DFT results

GGA-PBEsol predicts that Sc3YSe3S3 in R3 has a formation energy of -1.9 eV per atom.